Computed values

optB88-vdW predicts that CrB-type YGe (Cmcm) (uniaxially strained by -1.2% along [100]) has an average volume per atom of 23.2 Å³ per atom. PBEsol gives Ca3TaN3 (Cmcm) an elastic Debye temperature θ_D of 403.6 K.